First-principles data

Crystal	Functional	Shortest distance across [Å]	Interface dipole [eV]
In(110) on ScNbO4(11-1)	r²SCAN+rVV10	2.32	0.06
Ti(10-10) on AgCu2PS4(010)	r²SCAN+rVV10	2.30	-1.35
BaMoO3(111) on ilmenite-type CaSnO3(0001)	r²SCAN+rVV10	2.20	3.76
Pm-3m ScPt(111) on P63/mmc InSe(0001)	r²SCAN+rVV10	2.49	-2.36
Ni2In3(01-11) on Ba2OTe(001)	r²SCAN+rVV10	2.86	1.70
MoP2(010) on ZnP2(001)	r²SCAN+rVV10	2.29	0.32
Pm-3m HfRu(111) on R-3m La2GeI2(0001)	r²SCAN+rVV10	2.87	-0.20
P21/c MoO2(10-1) on Pnnm RuAs2(010)	r²SCAN+rVV10	1.80	1.39